DFT results

PBEsol run on ordered Sc0.5In0.5N in R-3m finished: θ_D^el = 621.8 K
LDA run on SnPb3Se2Te2 in Fmm2 (remark: without LO-TO splitting) finished: highest-frequency Γ mode without LO–TO splitting = 117 cm⁻¹